First-principles data

## wurtzite BeO (P63mc, No. 186), Nb atom occupying a Be lattice site (Nb_Be)
HSE results
remark: less sure for a partly filled d or f shell; the host's gap may be too narrow
charge-state transition level (-1/0) referenced to the VBM: 7.35 eV
charge-state transition level (-1/0) under the CBM: 2.21 eV
charge-state transition level (-4/-3) referenced to the VBM: 9.06 eV
charge-state transition level (-4/-3) under the CBM: 0.51 eV

## Ge4SeS3 (P-1, No. 2), Si atom occupying a S lattice site (Si_S), ordered alloy, Wyckoff position 2i, coordinated by 3 Ge at an average distance of 2.44 Å
HSE results
remark: a charge may not be stable
charge-state transition level (+2/+4) referenced to the VBM: 0.11 eV
charge-state transition level (+2/+4) under the CBM: 1.53 eV
charge-state transition level (+1/+2) referenced to the VBM: 0.33 eV
charge-state transition level (+1/+2) under the CBM: 1.31 eV
charge-state transition level (0/+1) referenced to the VBM: 0.36 eV
charge-state transition level (0/+1) under the CBM: 1.27 eV

## α-Al2O3, Ta interstitial defect (Ta_i), M_tot = 2 μ_B at q = -1, M_tot = 1 μ_B at q = -2, metastable state at q = -1
DD-r2SCAN results
remark: one charge is never the lowest (negative U)
charge-state transition level (-2/-1) referenced to the VBM: 7.22 eV
charge-state transition level (-2/-1) under the CBM: 2.93 eV

## an extra Ru atom in amorphous MgAl2O4, mean over cells' lowest sites
HSE06 on r2SCAN geometries results
remark: not checked against measurements; a learned potential made the glass
charge-state transition level (+3/+4) referenced to the VBM: 0.86 eV
charge-state transition level (+2/+3) referenced to the VBM: 1.94 eV
charge-state transition level (+1/+2) referenced to the VBM: 2.88 eV
charge-state transition level (0/+1) referenced to the VBM: 3.22 eV
charge-state transition level (-1/0) referenced to the VBM: 4.62 eV

## zincblende AlP, Pd atom occupying an Al lattice site (Pd_Al)
HSE results
remark: less sure for a partly filled d or f shell
charge-state transition level (0/+1) referenced to the VBM: 0.54 eV
charge-state transition level (0/+1) under the CBM: 1.74 eV
charge-state transition level (-1/0) referenced to the VBM: 1.08 eV
charge-state transition level (-1/0) under the CBM: 1.21 eV

## Al4Sb3As (P-43m, No. 215), Zn atom occupying an Al lattice site (Zn_Al), ordered alloy
HSE results
remark: spin-orbit coupling matters here, and is left out; may be too deep; not checked against measurements
charge-state transition level (-1/0) referenced to the VBM: 0.25 eV
charge-state transition level (-1/0) under the CBM: 1.18 eV

## rhombohedral BaTiO3, Ir atom occupying a Ba lattice site (Ir_Ba)
G₀W₀@r2SCAN + r2SCAN relaxation energies results
remark: spin-orbit coupling matters here, and is left out; less sure for a partly filled d or f shell; the host's gap is unsure; not converged with the cell's size; not checked against measurements
charge-state transition level (+4/+5) referenced to the VBM: 0.74 eV
charge-state transition level (+3/+4) referenced to the VBM: 0.90 eV
charge-state transition level (+1/+3) referenced to the VBM: 1.18 eV

## m-HfO2, defect pair of an O monovacancy and a C atom occupying an O lattice site (V_O–C_O), 4-fold Hf-coordinated O site (mean distance 2.20 Å) and 4-fold Hf-coordinated O site (mean distance 2.20 Å), total magnetic moment 1 μB for q = -1 and 0 μB for q = -2, metastable configuration for q = -1
r²SCAN results
remark: this method missed its lab check
charge-state transition level (-2/-1) referenced to the VBM: 3.63 eV
charge-state transition level (-2/-1) under the CBM: 0.96 eV

## AlN, defect pair of a Zn atom occupying an Al lattice site and a Li atom occupying an Al lattice site (Zn_Al–Li_Al), ground-state configuration in each charge state
r²SCAN results
remark: the spin is unsure; its two charges lie on unlike sites or axes; not checked against measurements
charge-state transition level (-1/0) referenced to the VBM: 0.54 eV
pressure coefficient of the (0/-1) transition level relative to the valence band maximum: 0 meV/GPa
pressure coefficient of EC − ε(0/-1): 42 meV/GPa

## Sb_Hf in free-standing monolayer 1T-HfS2
HSE results
remark: such values missed their lab check
charge-state transition level (0/+1) referenced to the VBM: 0.83 eV
charge-state transition level (0/+1) under the CBM: 1.36 eV
vacuum-aligned ε(+1/0): -6.23 eV
charge-state transition level (-1/0) referenced to the VBM: 1.03 eV
charge-state transition level (-1/0) under the CBM: 1.16 eV
vacuum-aligned ε(0/-1): -6.03 eV

## ferroelectric LiTaO3, P atom occupying a Ta lattice site (P_Ta)
r2SCAN with HSE06 band edges results
remark: the carriers may be the host's own; a charge may not be stable; the host's gap is unsure; the carriers probably lie mostly on the host's atoms
charge-state transition level (+2/+4) referenced to the VBM: 1.58 eV
charge-state transition level (+2/+4) under the CBM: 3.86 eV

## α-TeO2, Au on Te's site
r2SCAN with HSE06 band edges results
remark: spin-orbit coupling matters here, and is left out; less sure for a partly filled d or f shell; an unsure finite-size correction; the carriers may be the host's own; a charge may not be stable; the host's gap may be too narrow
charge-state transition level (-5/-3) referenced to the VBM: 3.71 eV
charge-state transition level (-5/-3) under the CBM: 0.46 eV

## ZrO2 (P42/nmc), Co on Zr's site
r2SCAN with HSE06 band edges results
remark: less sure for a partly filled d or f shell; the host's gap may be too narrow; this method missed its lab check
charge-state transition level (+4/+6) referenced to the VBM: 1.10 eV
charge-state transition level (+4/+6) under the CBM: 4.61 eV
charge-state transition level (+3/+4) referenced to the VBM: 1.27 eV
charge-state transition level (+3/+4) under the CBM: 4.44 eV
charge-state transition level (0/+3) referenced to the VBM: 1.44 eV
charge-state transition level (0/+3) under the CBM: 4.27 eV

## arsenic atom replacing gallium in a free-standing GaSe monolayer
HSE results
remark: a charge is only barely stable; such values missed their lab check
charge-state transition level (+1/+2) referenced to the VBM: 0.12 eV
charge-state transition level (+1/+2) under the CBM: 2.73 eV
vacuum-aligned ε(+2/+1): -6.19 eV

## MgZnO2 (Pmc21, No. 26), Rh atom occupying a Zn lattice site (Rh_Zn), ordered alloy
DD-RSH-CAM results
remark: less sure for a partly filled d or f shell; the host's gap may be too wide
charge-state transition level (+2/+3) referenced to the VBM: 0.83 eV
charge-state transition level (+2/+3) under the CBM: 4.91 eV
charge-state transition level (+1/+2) referenced to the VBM: 1.82 eV
charge-state transition level (+1/+2) under the CBM: 3.91 eV
charge-state transition level (0/+1) referenced to the VBM: 2.87 eV
charge-state transition level (0/+1) under the CBM: 2.87 eV

## Si2CN4 (Aea2, No. 41), Ru atom occupying a Si lattice site (Ru_Si)
HSE results
remark: less sure for a partly filled d or f shell; the host's gap may be too narrow
charge-state transition level (0/+1) referenced to the VBM: 1.24 eV
charge-state transition level (0/+1) under the CBM: 4.55 eV
charge-state transition level (-1/0) referenced to the VBM: 2.70 eV
charge-state transition level (-1/0) under the CBM: 3.08 eV

## MgZn7Se8 (F-43m), P on Zn's site, an ordered alloy, on the 24g site with 4 Se neighbours at a mean 2.46 Å
DD-RSH-CAM results
charge-state transition level (0/+1) referenced to the VBM: 2.03 eV
charge-state transition level (0/+1) under the CBM: 1.18 eV
charge-state transition level (-1/0) referenced to the VBM: 2.49 eV
charge-state transition level (-1/0) under the CBM: 0.72 eV

## MgO (Fm-3m), C on O's site, net spin 0 μB at charge +6 and 1 μB at charge +5
r²SCAN results
remark: it has rearranged away from the named sites; one charge is never the lowest (negative U); an unsure charge correction; one charge would lose its carrier to a band; this method missed its lab check
charge-state transition level (+5/+6) referenced to the VBM: -0.92 eV
charge-state transition level (+5/+6) under the CBM: 6.61 eV

## bixbyite In2O3 (Ia-3, No. 206), C atom occupying an O lattice site (C_O), M_tot = 1 μ_B at q = +5, M_tot = 0 μ_B at q = +4, metastable state at q = +4
DD-r2SCAN results
remark: it has rearranged away from the named sites; one charge is never the lowest (negative U); the same atoms are lower as another defect; an unsure charge correction
charge-state transition level (+4/+5) referenced to the VBM: 2.00 eV
charge-state transition level (+4/+5) under the CBM: 1.52 eV

## self-trapped holes (a peroxide at charge +2) in amorphous In-Ga-Zn oxide (In:Ga:Zn = 1:4:1), mean of sites at the valence band edge
r²SCAN results
remark: a learned potential made the glass; not checked against measurements, and a related check on crystals missed
charge-state transition level (0/+2) referenced to the VBM: -0.03 eV

## tetragonal SrTiO3 (I4/mcm), Cr on Ti's site, net spin 0 μB at charge +2 and 1 μB at charge +1
HISS results
remark: the same atoms are lower as another defect; depends on the cell's size; the host itself traps this carrier about as well; may include a distortion of the host itself; this method missed its lab check
charge-state transition level (+1/+2) referenced to the VBM: 0.50 eV
charge-state transition level (+1/+2) under the CBM: 3.56 eV

## diamond cubic Si (Fd-3m), As on Si's site next to Pt on Si's site, net spin 1 μB at charge 0 and 2 μB at charge -1
r²SCAN results
remark: the spin is unsure; one charge would lose its carrier to a band; this method missed its lab check
charge-state transition level (-1/0) referenced to the VBM: 0.78 eV
charge-state transition level (-1/0) under the CBM: -0.01 eV

## B-Nb2O5 (C2/c), Ru on Nb's site
DD-RSH-CAM results
remark: less sure for a partly filled d or f shell; a charge may not be stable
charge-state transition level (+2/+3) referenced to the VBM: 0.05 eV

## GaP, Hf atom occupying a Ga lattice site (Hf_Ga), spin-polarized, total moment 1 μB at charge state 0 and 2 μB at charge state -1
r²SCAN results
remark: this method missed its lab check
charge-state transition level (-1/0) referenced to the VBM: 1.73 eV
charge-state transition level (-1/0) under the CBM: 0.12 eV